DFT results

Crystal & Space group & Method & Remark & Result \\
\hline
In2 Ni6 Sc3 Zn1 & Immm & DFT-r2SCAN & doubtful: the average over energy may be far from the value at the Fermi level itself, and can even change the other way & mean density of states in a window of roughly ±0.4 eV centred on EF 0.650 states/eV per atom \\
ZnWSe4 & C2/c & DFT-HSE06 & doubtful: the average over energy may be far from the value at the Fermi level itself, and can even change the other way & mean density of states in a window of roughly ±0.4 eV centred on EF 0.176 states/eV per atom \\
Mo1 V3 W1 & Cmcm & WC & - & mean density of states in a window of roughly ±0.4 eV centred on EF 1.069 states/eV per atom \\
Nb3 W1 & Pm-3n & HISS & - & mean density of states in a window of roughly ±0.4 eV centred on EF 0.898 states/eV per atom; highest phonon frequency at q = 0 for the cell used in the calculation 240.8 cm⁻¹; mixing energy relative to W and Nb in the Pm-3n structure -1.538 meV/atom \\
Ag3 La4 Pt2 Zn3 & Fmm2 & DFT-PBEsol & - & mean density of states in a window of roughly ±0.4 eV centred on EF 0.683 states/eV per atom \\
W3CrSi2C6 & P3m1 & PBEsol+SOC & - & mean density of states in a window of roughly ±0.4 eV centred on EF 0.476 states/eV per atom; maximum spin magnetic moment on a single atom 1.906 μB; largest single-atom μ_orb (magnitude) 0.025 μB \\
Ag1 Au3 Ni1 Sn1 & R3m & DFT-PBEsol & - & mean density of states in a window of roughly ±0.4 eV centred on EF 0.495 states/eV per atom; highest phonon frequency at q = 0 for the cell used in the calculation 268.4 cm⁻¹ \\
La1 Ni2 Y1 & Pm & DFT (LDA) & - & mean density of states in a window of roughly ±0.4 eV centred on EF 0.791 states/eV per atom \\
NiSe & P42/mmc & TM & - & mean density of states in a window of roughly ±0.4 eV centred on EF 0.743 states/eV per atom \\
Mg3 Pd6 Sc2 Zr1 & Immm & DFT-HSE06 & - & mean density of states in a window of roughly ±0.4 eV centred on EF 0.489 states/eV per atom \\
Ag1 Ge1 S2 Se1 & C2/m & DFT-PBEsol & - & mean density of states in a window of roughly ±0.4 eV centred on EF 0.422 states/eV per atom \\
Ir3 Ru1 & Pm-3m & LDA (VWN) & - & mean density of states in a window of roughly ±0.4 eV centred on EF 0.918 states/eV per atom \\